Q: What does r2SCAN+D3 give for Cd3Cs2Te4 (space group Ibam)?
A: The theoretical smallest direct gap is 2.23 eV.
When Cd3Cs2Te4 (Ibam) is measured, the band gap is 2.45 eV (direct).